r²SCAN+rVV10 run on a free-standing (101) film of 6 cation layers cut from tetragonal (P42/nmc) HfO2, indexed on a 3.6 × 3.6 × 5.2 Å cell, with 2 H2O taken up on each face, doped with 1 Si for Hf per 45 Å² cell, dopants in the second cation layer at the face with the lower vacuum level before doping (remark: not checked against measurements; sensitive to the arrangement of H) finished: change on doping in the vacuum-level step (face with the higher vacuum level before doping minus face with the lower vacuum level before doping) = 0.72 eV
LDA on r²SCAN+rVV10 geometries run on freestanding (111)-oriented Hf0.5Zr0.5O2 thin film 6 cation layers thick, cut from the ferroelectric orthorhombic Pca2_1 phase, polar axis c, Hf and Zr in alternate planes, with 1 × (OH⁻ added on the positive face and H⁺ added on the negative face), doped with 1 Sr for Hf and 1 O vacancy per 45 Å² cell, dopants in the outermost cation layer at the polarization's negative face (remark: not checked against measurements; includes a lasting rearrangement of the host; sensitive to the arrangement of H) finished: change on doping in the vacuum-level step (polarization's positive face minus polarization's negative face) = 0.76 eV
r²SCAN on r²SCAN+rVV10 geometries run on freestanding Hf0.5Zr0.5O2 membrane with (001) faces and 6 cation layers, derived from the monoclinic P21/c polymorph, Hf and Zr in alternate planes, 2×1 cell, bare, doped with 1 Be for Hf and 1 O vacancy per 53 Å² cell, dopants in the middle layers (remark: not checked against measurements; its sign can depend on which middle layer the dopants took) finished: change on doping in the vacuum-level step (face with the higher vacuum level before doping minus face with the lower vacuum level before doping) = 0.32 eV
LDA on r²SCAN+rVV10 geometries run on a free-standing (111) film of 6 cation layers cut from polar orthorhombic (Pca21) Hf0.5Zr0.5O2, polar axis c, Hf and Zr in alternate planes, with 1 × (OH⁻ added on the positive face and H⁺ added on the negative face), doped with 2 N for O and 1 O vacancy per 45 Å² cell, dopants in the outermost cation layer at the polarization's negative face (remark: not checked against measurements; includes a lasting rearrangement of the host; sensitive to the arrangement of H) finished: change on doping in the vacuum-level step (polarization's positive face minus polarization's negative face) = -0.26 eV
LDA on r²SCAN+rVV10 geometries run on free-standing wz-GaN(0001) (bulk space group P6_3mc, thickness of 7 cation layers), 2×2 cell, with 3 × (OH⁻ added on the positive face and H⁺ added on the negative face), doped with 1 Sc for Ga per 35 Å² cell, dopants in the middle layers (remark: not checked against measurements; sensitive to the arrangement of H; its sign can depend on which middle layer the dopants took) finished: change on doping in the vacuum-level step (polarization's positive face minus polarization's negative face) = -0.01 eV
r²SCAN+rVV10 run on freestanding HfO2 membrane with (-111) faces and 6 cation layers, derived from the monoclinic P21/c polymorph, with 2 H2O taken up on each face, doped with 1 La for Hf and 1 interstitial H per 44 Å² cell, dopants in the second cation layer (remark: not checked against measurements; sensitive to the arrangement of H) finished: change on doping in the vacuum-level step (face near the dopants minus far face) = -0.25 eV